First-principles data

Ti(CH3)Cl3_ads + H_ads → TiCl3_ads + CH4_ads on the Si-terminated C54-TiSi2(111) surface pre-covered by 17.6 hydrogen atoms per square nanometre, simulation cell of 1.36 nm² in the surface plane | r2SCAN+rVV10//rev-vdW-DF2 (remark: the same calculation in rev-vdW-DF2 missed its lab check on clean surfaces' barriers; the surface itself rearranges; the layer rearranges into a higher form than its reference, and a lower one may exist; it may split as it lands; the layer has a lower arrangement that the search missed; the barrier may be far too high, as the path may not begin at the reactant's lowest pose; the search may have missed a lower arrangement of the layer; may include a further rebuilding of the surface) | Ea relative to separately adsorbed reactants 1.41 eV
the reaction Ir(C2H4)2(acac)* + H* → Ir(C2H4)2* + Hacac* on Ir(100), Hacac: acetylacetone (enol), acac: acetylacetonate | optB88-vdW//rev-vdW-DF2 (remark: the same calculation in rev-vdW-DF2 missed its lab check; the saddle is only one stage's, and another may be higher; DFT didn't follow the whole path; an earlier saddle may be higher) | Ea relative to separately adsorbed reactants 0.92 eV
reaction Rh(EtCp)* + H* → Rh* + EtCpH* on Rh(100), EtCpH: 1-ethylcyclopentadiene | rev-vdW-DF2 (remark: this method missed its lab check; the path may rise further; only an estimate, as no saddle converged) | Ea relative to separately adsorbed reactants 1.93 eV
the reaction MoH2Cp2* + O* → MoH2(cyclo[CCHCHCHCH])(Cp)* + OH* on Mo(110) | optB88-vdW//rev-vdW-DF2 (remark: the same calculation in rev-vdW-DF2 missed its lab check; an adsorbate's ring lies on the surface, and has nearly left its metal) | Ea relative to separately adsorbed reactants 1.55 eV
the reaction AlBr* + H* → Al* + HBr* on Al-terminated D023-ZrAl3(110) | rev-vdW-DF2 (remark: this method missed its lab check; the path's real top is probably higher; only an estimate, as no saddle converged) | Ea relative to separately adsorbed reactants 1.64 eV
step BH3* + F* → BH2* + HF* on Ru(0001) with a preadsorbed F coverage of 11.8 nm⁻², simulation cell of 1.02 nm² in the surface plane | rev-vdW-DF2 (remark: this method missed its lab check on clean surfaces' barriers; only an estimate, as no saddle converged) | Ea relative to separately adsorbed reactants 1.53 eV